Computed values

CsRbH4P2O8 (space group Pm)
functional: r²SCAN
remark: doubtful: it includes the strain energy of another functional's geometry
alloy formation enthalpy from the P21/m parent compounds CsH2PO4 and RbH2PO4: 2.393 meV/atom